Simulation summary

| Formula | Symmetry | Case | Method | Remark | Result |
|---|---|---|---|---|---|
| Mn3N2 | I4/mmm | S_{N}, 1 in every 10 substituted | DFT-PBEsol | not the ground state; doubtful | D(E) averaged from about 0.4 eV below to about 0.4 eV above E_F 0.768 states/eV per atom; degree of spin polarisation around E_F -17.27 %; total spin moment m_s of the cell 25.41 Bohr magnetons; largest on-site spin moment 2.622 Bohr magnetons |
| YAg7Al5 | C2 | - | DFT-r2SCAN | - | D(E) averaged from about 0.4 eV below to about 0.4 eV above E_F 0.276 states/eV per atom |
| La2Cu3Al | P63/mmc | V_{Cu}^{×}, 36-atom supercell | BEEF-vdW | - | D(E) averaged from about 0.4 eV below to about 0.4 eV above E_F 0.564 states/eV per atom |
| Pt5Cu4 | P1 | Au_{Cu} (site 1 of 4), 1 in every 16 substituted | DFT-r2SCAN | - | D(E) averaged from about 0.4 eV below to about 0.4 eV above E_F 0.773 states/eV per atom |
| Hf2ZrNbS8 | Pm | V_{S}^{×} (site 5 of 8), 24-atom supercell | r2SCAN+D3(BJ) | - | D(E) averaged from about 0.4 eV below to about 0.4 eV above E_F 0.446 states/eV per atom |
| Rb2OsF6 | P-3m1 | F_{i}^{×}, 27-atom supercell | DFT-HSE06 | - | D(E) averaged from about 0.4 eV below to about 0.4 eV above E_F 0.022 states/eV per atom; degree of spin polarisation around E_F -100 %; total spin moment m_s of the cell 5 Bohr magnetons; largest on-site spin moment 1.210 Bohr magnetons |
| Sc4PdNi2Cu | R-3m | - | HSE03 | - | D(E) averaged from about 0.4 eV below to about 0.4 eV above E_F 0.544 states/eV per atom |
| Zr3Pd2In | P4/mmm | - | DFT-PBEsol | - | D(E) averaged from about 0.4 eV below to about 0.4 eV above E_F 0.890 states/eV per atom |
| VPt4SSe9 | P3m1 | - | r2SCAN+rVV10 | - | D(E) averaged from about 0.4 eV below to about 0.4 eV above E_F 0.291 states/eV per atom; degree of spin polarisation around E_F 54.92 %; largest on-site spin moment 1.651 Bohr magnetons |
| Y6Co2Zn | Immm | Hf_{Y} (13-fold site), 1 in every 24 substituted | HSE12 | - | D(E) averaged from about 0.4 eV below to about 0.4 eV above E_F 0.623 states/eV per atom |
| MgPd6Zn5 | Cmmm | V_{Zn}^{×} (site 3 of 3), 36-atom supercell | DFT-PBEsol | - | D(E) averaged from about 0.4 eV below to about 0.4 eV above E_F 0.232 states/eV per atom |
| YFeAl4 | Pmma | - | r2SCAN+rVV10 | - | D(E) averaged from about 0.4 eV below to about 0.4 eV above E_F 0.475 states/eV per atom |